According to DFT-r2SCAN, trigonal MgZrF6 (magnesium hexafluorozirconate) [P312] has a net spin moment of 0.00 Bohr magnetons per atom.
According to DFT-r2SCAN, KSr7V4O16TeBr [P1] has a net spin moment of 0.00 Bohr magnetons per atom.